Computed values

tetragonal SrCuO2 | HSE | net spin moment: 0.00 μ_B/atom
KCuFeS2 (space group I-4m2, #119) | r²SCAN | net spin moment: 0.00 μ_B/atom
NiFeS (space group Cmcm, #63) | r2SCAN+rVV10 | net spin moment: 0.00 μ_B/atom
RePd7 (space group Fm-3m, #225) | r²SCAN | net spin moment: 0.27 μ_B/atom